First-principles data

the cleavage of the Si-O bond in the hydrogen silsesquioxane model cluster SiH(OH)$_{2}$-OSiH$_{3}$ by aqueous OH⁻ (3 additional explicit H₂O, etchant at 1 mol L⁻¹, associative reaction path) was studied in r²SCAN-D4/SMD//B3LYP-D4 (remark: this method missed its lab check), where its Gibbs energy barrier at 25 °C (largest rise from the reactants or any minimum reached first) equals 51.6 kJ/mol and its log10 of the Eyring rate per bond in s⁻¹ (25 °C, 1 mol/L of etchant) equals 3.8.